DFT results

| formula | case | method | ε_HOMO(R = 0.9 Å) [eV] | ε_HOMO(R = 1 Å) [eV] | ε_HOMO(R = 1.1 Å) [eV] | ε_HOMO(R = 1.2 Å) [eV] | ε_HOMO(R = 1.3 Å) [eV] | ε_HOMO(R = 1.4 Å) [eV] |
|---|---|---|---|---|---|---|---|---|
| isolated system of one neutral silver atom and one neutral tantalum atom | energetically lowest electronic state obtained | scalar-relativistic r2SCAN | -4.44 | -4.56 | -4.41 | -4.45 | -4.18 | -3.95 |